Simulation summary

Calculations on the HCHO/β-Si3N4(0001) adsorption system with site densities of 6.0 per nm² for NH2 and 6.0 per nm² for NH (adsorbed without dissociation, 0.67/nm²) with r2SCAN+rVV10 (remark: at best metastable, as a reacted form is lower in r2SCAN+rVV10) yield a sum of the net atomic Bader charges over the adsorbate of -0.06 e and a vacuum level shift ΔE_vac due to adsorption of 0.36 eV.
Calculations on atomic H adsorbed on Al-terminated θ-CuAl2(001) precovered with 10.9 N per nm² (1.46 nm² cell) with rev-vdW-DF2 (remark: the surface itself rearranges; may include a further rebuilding of the surface) yield a Bader net charge Q_ads of -0.73 e, a ΔΦ_ads of 0.01 eV and a highest harmonic wavenumber of the adsorbate of 1314 cm-1.
Calculations on MeCHO adsorbed on bare RuO2(110) (adsorbed without dissociation, 0.85/nm²) with r2SCAN+rVV10 (remark: the slab's magnetism is unchecked; the slab's magnetism is probably much exaggerated) yield a sum of the net atomic Bader charges over the adsorbate of 0.15 e, a change in work function on adsorption (ΔΦ) of -0.28 eV and an absolute Hirshfeld spin moment of the adsorbate of 0.25 μB.
Calculations on BCl3 adsorbed on 4H-SiC(0001) with monolayer OH termination of the top Si atoms (adsorbed without dissociation, 1.02/nm²) with r2SCAN+rVV10 (remark: an idealized termination) yield a sum of the net atomic Bader charges over the adsorbate of 0.01 e and a vacuum level shift ΔE_vac due to adsorption of 0.00 eV.
With r2SCAN+rVV10, we obtain for the O2 adsorption complex on Si0.5Ge0.5(100)-(2x1) at an hydrogen coverage of one atom per dimer atom (adsorbed without dissociation, 0.82/nm²) (remark: one random arrangement of the alloy; at best metastable, as a reacted form is lower in r2SCAN+rVV10; a bond of the surface opens; some Bader basins are ill defined) a sum of the net atomic Bader charges over the adsorbate of -1.73 e.
With r2SCAN+rVV10, we obtain for TaCl5 on clean Mo(110) (adsorbed without dissociation, 0.89/nm²) (remark: at best metastable, as a reacted form is lower in r2SCAN+rVV10) a sum of the net atomic Bader charges over the adsorbate of -1.33 e and a change in work function on adsorption (ΔΦ) of 0.67 eV.
With r2SCAN+rVV10, we obtain for 1,3-dimethylimidazol-2-ylidene adsorbed on hydroxylated anatase TiO2(001), with 4.7 terminal OH per nm² (adsorbed without dissociation, 0.78/nm²) (remark: the real surface's reconstruction is left out; at best metastable, as a reacted form is lower in r2SCAN+rVV10) a sum of the net atomic Bader charges over the adsorbate of 0.21 e and a vacuum level shift ΔE_vac due to adsorption of -1.20 eV.
With r2SCAN+rVV10, we obtain for atomic O adsorbed on amorphous InGaZnO4 with 6.9 OH per nm² (coverage 0.86 per nm²) (remark: one small patch, and a learned potential made the glass; the surface is metastable, as it has a lower form; a bond of the surface opens) a sum of the net atomic Bader charges over the adsorbate of -0.65 e, a vacuum level shift ΔE_vac due to adsorption of 0.18 eV and an absolute Hirshfeld spin moment of the adsorbate of 0.00 μB.
Calculations on Mo((CH3)3CNH2)((CH3)3CN)N adsorbed on Mo/N-terminated β-Mo2N(001) with rev-vdW-DF2 yield a Bader net charge Q_ads of -0.75 e, a Δφ on adsorption at 1.62 nm² per adsorbate of -1.01 eV and a highest harmonic wavenumber of the adsorbate of 3336 cm-1.
With rev-vdW-DF2, we obtain for H(ads) on Ir(111) predosed with B to 23.3 atoms per nm² (in-plane cell area 1.03 nm²) (remark: the search may have missed a lower arrangement of the layer) a Bader net charge Q_ads of -0.55 e, a ΔΦ_ads of 0.09 eV and a highest harmonic wavenumber of the adsorbate of 2461 cm-1.
Calculations on Si(OEt)4 adsorbed on a free monolayer of MoS2 (adsorbed without dissociation, 0.72/nm²) with r2SCAN+rVV10 yield a sum of the net atomic Bader charges over the adsorbate of -0.01 e and a vacuum level shift ΔE_vac due to adsorption of -0.52 eV.
With r2SCAN+rVV10, we obtain for adsorption system of HCOOH on hydroxylated HfO2(-111) (monoclinic phase), 2.3 terminal and 2.3 bridging OH nm^-2 (adsorbed without dissociation, 0.76/nm²) (remark: at best metastable, as a reacted form is lower in r2SCAN+rVV10) a sum of the net atomic Bader charges over the adsorbate of -0.01 e and a vacuum level shift ΔE_vac due to adsorption of -0.25 eV.
Calculations on InMe3 adsorbed on hydroxylated bixbyite Y2O3(111), with 3.1 bridging OH per nm² (coverage 0.52 per nm², intact) with r2SCAN+rVV10 yield a sum of the net atomic Bader charges over the adsorbate of -0.14 e and a vacuum level shift ΔE_vac due to adsorption of 0.36 eV.
With rev-vdW-DF2, we obtain for c-[C(C(CH2)2)CH(O)CHC(C)CHCH] adsorbed on Ru(0001) a Bader net charge Q_ads of -1.47 e, a Δφ on adsorption at 1.59 nm² per adsorbate of -0.60 eV and a highest harmonic wavenumber of the adsorbate of 3083 cm-1.
Calculations on RuO4 adsorbed on the α-cristobalite SiO2 (101) surface (4.9 single silanols nm⁻²) (adsorbed without dissociation, 0.61/nm²) with r2SCAN+rVV10 yield a sum of the net atomic Bader charges over the adsorbate of -0.02 e and a vacuum level shift ΔE_vac due to adsorption of -0.07 eV.
With r2SCAN+rVV10, we obtain for AlMe3 adsorbed on W(110), with half a layer of O in threefold hollows (2×1) (coverage 0.88 per nm², intact) (remark: at best metastable, as a reacted form is lower in r2SCAN+rVV10) a sum of the net atomic Bader charges over the adsorbate of 0.29 e and a change in work function on adsorption (ΔΦ) of -0.30 eV.
With r2SCAN+rVV10, we obtain for H2O adsorbed on GaAs(100)-(2×2), ending in As-S pairs (coverage 0.78 per nm², intact) a sum of the net atomic Bader charges over the adsorbate of -0.02 e and a vacuum level shift ΔE_vac due to adsorption of -0.34 eV.
With rev-vdW-DF2, we obtain for CHCHCHCHCCH adsorbed on Si-terminated PtSi(011) (axes b < a < c) a Bader net charge Q_ads of -1.87 e, a Δφ on adsorption at 1.58 nm² per adsorbate of -0.44 eV and a highest harmonic wavenumber of the adsorbate of 3052 cm-1.
With rev-vdW-DF2, we obtain for Al(CH3)3I adsorbed on the Al-terminated Al3Ti(110) surface a Bader net charge Q_ads of -0.78 e, a Δφ on adsorption at 1.4 nm² per adsorbate of 0.41 eV and a highest harmonic wavenumber of the adsorbate of 3044 cm-1.
Calculations on Ta(CH3C(CH2)CH3)Br4 adsorbed on Al-terminated Al3Ta(110) with rev-vdW-DF2 yield a Bader net charge Q_ads of -2.56 e, a Δφ on adsorption at 1.4 nm² per adsorbate of 1.00 eV and a highest harmonic wavenumber of the adsorbate of 3001 cm-1.
With rev-vdW-DF2, we obtain for CNH2 adsorbed on N-terminated ε-TaN(10-11) a Bader net charge Q_ads of -1.02 e, a Δφ on adsorption at 1.12 nm² per adsorbate of -0.54 eV and a highest harmonic wavenumber of the adsorbate of 3408 cm-1.
Calculations on NH2 on mono-H-terminated Si(100)-(2×1), both dimer atoms carrying one H each (adsorbed without dissociation, 0.85/nm²) with r2SCAN+rVV10 (remark: at best metastable, as a reacted form is lower in r2SCAN+rVV10; a bond of the surface opens) yield a sum of the net atomic Bader charges over the adsorbate of -0.78 e, a vacuum level shift ΔE_vac due to adsorption of -0.24 eV and an absolute Hirshfeld spin moment of the adsorbate of 0.01 μB.
With rev-vdW-DF2, we obtain for CH2OH adsorbed on the (131) surface of C54-phase TiSi2 with mixed Si/Ti termination (lattice parameters a < b < c) a Bader net charge Q_ads of -0.66 e, a Δφ on adsorption at 1.11 nm² per adsorbate of -0.55 eV and a highest harmonic wavenumber of the adsorbate of 3638 cm-1.
Calculations on trimethyl(pyrrolidino)silane adsorbed on hydroxylated monoclinic ZrO2(-111), with 4.5 bridging OH per nm² (coverage 0.75 per nm², intact) with r2SCAN+rVV10 yield a sum of the net atomic Bader charges over the adsorbate of 0.04 e and a vacuum level shift ΔE_vac due to adsorption of -0.55 eV.
Calculations on Ti(HCl)(NH2)CpCl adsorbed on N/Ti-terminated TiN(100) with rev-vdW-DF2 (remark: close to its periodic image, so may depend on the cell's size; some starts fell apart, so it may be short-lived) yield a Bader net charge Q_ads of -0.55 e, a Δφ on adsorption at 1.07 nm² per adsorbate of 0.16 eV and a highest harmonic wavenumber of the adsorbate of 3421 cm-1.
With r2SCAN+rVV10, we obtain for CH4 on clean Ti(0001) (adsorbed without dissociation, 0.84/nm²) (remark: the slab's magnetism is unchecked; the slab's magnetism is probably much exaggerated; some Bader basins are ill defined) a sum of the net atomic Bader charges over the adsorbate of -0.05 e.
Calculations on TiCl4/AlN(0001) with OH and H2O on the top-layer Al atoms in a 3:1 ratio (adsorbed without dissociation, 1.00/nm²) with r2SCAN+rVV10 (remark: the slab has an unscreened polarization field; the surface is metastable, as it has a lower form; a bond of the surface opens) yield a sum of the net atomic Bader charges over the adsorbate of -0.04 e and a vacuum level shift ΔE_vac due to adsorption of 0.88 eV.
With rev-vdW-DF2, we obtain for CoH(PF3)3 on the (0001) surface of cobalt (remark: some starts fell apart, so it may be short-lived) a Bader net charge Q_ads of -0.60 e, a Δφ on adsorption at 1.33 nm² per adsorbate of 0.33 eV and a highest harmonic wavenumber of the adsorbate of 1018 cm-1.
With r2SCAN+rVV10, we obtain for dimethylaminosilane (DMAS) adsorbed on a bare Al(111) slab (adsorbed without dissociation, 0.91/nm²) (remark: some Bader basins are ill defined) a sum of the net atomic Bader charges over the adsorbate of -0.14 e.
Calculations on iPrOH adsorbed on hydroxylated α-Al2O3(0001), with 15.3 bridging OH per nm² (adsorbed without dissociation, 0.73/nm²) with r2SCAN+rVV10 yield a sum of the net atomic Bader charges over the adsorbate of -0.02 e and a vacuum level shift ΔE_vac due to adsorption of 0.00 eV.
Calculations on MoH2Cp adsorbed on Si-terminated hexagonal MoSi2(10-11) with rev-vdW-DF2 yield a Bader net charge Q_ads of -0.03 e, a Δφ on adsorption at 1.07 nm² per adsorbate of -0.87 eV and a highest harmonic wavenumber of the adsorbate of 3161 cm-1.
Calculations on the cyclo-C(CH2CH3)CH2CH2CH2CH2 adsorption structure on Rh(111) with rev-vdW-DF2 yield a Bader net charge Q_ads of -0.01 e, a Δφ on adsorption at 1.01 nm² per adsorbate of -1.02 eV and a highest harmonic wavenumber of the adsorbate of 3015 cm-1.